Calculated properties

MACE-MPA-0 (machine-learned potential) predicts that CaSrZr₂O₆ (Amm2) has a lowest optical phonon frequency at Γ (imaginary shown as negative) of -88.24 cm^-1. PET-OMat-S (machine-learned potential) gives HfMn₆Ga₆ (P6/mmm) a lowest optical phonon frequency at Γ (imaginary shown as negative) of 63.65 cm^-1. GFN1-xTB (tight binding) gives ordered Ge₀.₇₅Sn₀.₂₅ (P6₃mc) a lowest optical phonon frequency at Γ (imaginary shown as negative) of 29.59 cm^-1. MEAM (force field) predicts that TiN (+1% biaxial strain in the (110) plane) has a lowest optical phonon frequency at Γ (imaginary shown as negative) of 514.1 cm^-1. PET-OMat-S (machine-learned potential) gives Ba₃NAs (Pm3̄m) (+1% uniaxial strain along [111]) a lowest optical phonon frequency at Γ (imaginary shown as negative) of -139.5 cm^-1. MACE-MPA-0 (machine-learned potential) predicts that LaTi2AlO6 (Pmn21) has a lowest optical phonon frequency at Γ (imaginary shown as negative) of -152.6 cm^-1. PET-OMat-S (machine-learned potential) gives CoRu (Cmcm) a lowest optical phonon frequency at Γ (imaginary shown as negative) of 136.9 cm^-1. MACE-MPA-0 (machine-learned potential) gives In₂AlN₃ (P6₃mc) a lowest optical phonon frequency at Γ (imaginary shown as negative) of 53.86 cm^-1.